Computed values

triclinic Na2Ca6Mn8Si15H3O42(BO3) in P1, no. 1
functional: r²SCAN+U
bulk modulus K: 91 GPa

monoclinic HfNb4C3NH in Cm, no. 8
functional: DFT-PBEsol
ρ_calc: 9.12 g/cm3
energy relative to competing phases: 37 meV per atom
N(EF): 0.27 per eV per atom

monoclinic Ba2LaReO6 in C2/m, no. 12
functional: DFT (r2SCAN)
shear modulus μ: 43 GPa
E: 117 GPa

trigonal NbWS3Cl in P3m1, no. 156
functional: HSE06+D3
net spin moment: 0.00 μB/atom

tetragonal SiS2 in P42/nmc, no. 137
functional: HSE06+D3
net spin moment: 0.00 μB/atom

Pt5Cd3 in P4/mmm
functional: DFT (r2SCAN)
ρ_calc: 16.46 g/cm3
energy relative to competing phases: 37 meV per atom
atomization energy per atom: 4.24 eV atom⁻¹
N(EF): 0.83 per eV per atom

tetragonal BaY2Sc29S32 in P4/mmm, no. 123
functional: DFT (r2SCAN)
E_form: -2.09 eV atom⁻¹

trigonal Cs2PbW3O12 in P-3c1, no. 165
functional: DFT (r2SCAN)
E_f(V_O) at the surface: 0.58 eV